| Formula | Case | Method | Remark | Result |
|---|---|---|---|---|
| aniline adsorbed on θ-TaN(0001), with a full layer of NH in the places of the next N | undissociated, 1.12 molecules/nm² | r2SCAN+rVV10 | an idealized termination | net Bader charge on the adsorbate 0.01 e; work function change on adsorption 0.38 eV |
| hydrogen-covered silicon (001)-2×1 surface with its in-plane lattice parameter changed by +3.0% | reaction Si3H8(g) + H* → SiH3* + Si2H6(g) (exchange with a surface group; the molecule's Si atom gives one of its own H atoms to the leaving group, and takes the surface's) at a surface Si atom, 2.51 nm² surface cell | transition-state theory on ωB97M-V//r2SCAN+rVV10 | not checked against measurements | log10 of the rate constant of crossing the barrier in s⁻¹ (from the adsorbed state, 800 °C) 3.8; log10 of the rate constant of crossing the barrier in s⁻¹ (from the adsorbed state, 1000 °C) 5.2 |
| zb-GaN:Be,Sn with Be on 16.7% and Sn on 16.7% of cation sites | zero pressure, one Ga32Be8Sn8N48 SQS | PBEsol | not checked against measurements | energy relative to the wurtzite phase -7.2 meV per formula unit |
| the reaction Ir(CH2CHCH2)(CO)3* + O* → Ir(CH2CCH2)(CO)3* + OH* on Ir(211) | - | optB88-vdW//rev-vdW-DF2 | this method puts whole depositions too far uphill | reaction energy (each species adsorbed separately) -0.84 eV |